Simulation summary

When Al2ScYN4 [P2/m] is calculated with optB88-vdW, the conduction-band effective mass is 0.37 m₀.

When Si5Ge3 [P-43m] (+2.4% biaxial strain in the (111) plane, other dimensions held) is calculated with GGA-PBE, the conduction-band effective mass is 0.13 m₀.

We ran PBE+D3(BJ) on ordered In0.75Ga0.25Se [Pm] and found that its conduction-band effective mass is 0.07 m₀.

When orthorhombic silicon disulfide [Ibam] (+2.4% biaxial strain in the (001) plane) is calculated with PBE+D3(BJ), the conduction-band effective mass is 0.93 m₀.

We ran r²SCAN on Al3AsSb2 [Cc] (remark: doubtful) and found that its conduction-band effective mass is 0.35 m₀.

When bismuth oxide [Fd-3m] is calculated with r²SCAN+D3(BJ), the conduction-band effective mass is 0.53 m₀.

When ZnHg2Pb3Te6 [P3m1] is calculated with GGA-PBEsol (remark: doubtful), the conduction-band effective mass is 0.14 m₀.

We ran LDA on Tl2FBr [P4/mmm] and found that its conduction-band effective mass is 0.35 m₀.

We ran LDA on Cu2ScGaO4 [Imm2] and found that its conduction-band effective mass is 0.61 m₀.

When W2SSe3 [P3m1] (-1.5% uniaxial strain along [1-100]) is calculated with r²SCAN (remark: doubtful), the conduction-band effective mass is 0.45 m₀.

When GeSi2O6 [C222] (at 12 GPa) is calculated with PW91, the conduction-band effective mass is 0.57 m₀.

When ordered Ge0.25Si0.75C [Cm] is calculated with GGA-PBEsol, the conduction-band effective mass is 0.36 m₀.

When ZrAl2PbO6 [R32] is calculated with LDA, the conduction-band effective mass is 1.35 m₀.

We ran revPBE on AgK2SbS4 [Fddd] and found that its conduction-band effective mass is 0.49 m₀.

We ran GGA-PBEsol on scandium tantalate [P-4m2] (remark: doubtful) and found that its conduction-band effective mass is 0.64 m₀.

We ran GGA-PBE on LiAlS2 [Pmmm] and found that its conduction-band effective mass is 0.52 m₀.

We ran LDA on Hf3TiS8 [P2/m] (remark: doubtful: the gap is so narrow that the bands may be inverted) and found that its conduction-band effective mass is 0.51 m₀.

We ran GGA-PBE on Zn4SSe2Te [I-4] and found that its conduction-band effective mass is 0.10 m₀.

We ran mBJ on ordered GaSe0.5S0.5 [P63mc] and found that its conduction-band effective mass is 0.56 m₀.

We ran r²SCAN on zinc blende ZnS [F-43m] and found that its conduction-band effective mass is 0.19 m₀. Experimentally, ZnS (F-43m) has an electron mass of 0.34 m_e (cubic).

When ordered Mg0.875Zn0.125O [P2/m] is calculated with mBJ, the conduction-band effective mass is 0.44 m₀.

When grattarolaite (Fe3PO7) (-1.2% biaxial strain in the (0001) plane) is calculated with LDA+U (remark: not the ground state; doubtful), the conduction-band effective mass is 2.46 m₀.

When CoFeCr2O6 [R3] is calculated with r²SCAN (remark: doubtful), the conduction-band effective mass is 6.65 m₀.

When ZnTlGaO4 [R3m] (+2% uniaxial strain along [11-20]) is calculated with GGA-PBE, the conduction-band effective mass is 0.11 m₀.